First-principles data

PBEsol gives an NbOI₂-type monolayer of NbOFCl (F above, Cl below) (initialized with a polar distortion and relaxed) (remark: the same calculation in r2SCAN+rVV10 missed its lab check; another form is lower than the polar one) a polar displacement of the metal atoms along the metal–oxygen chains of 0.087 Å.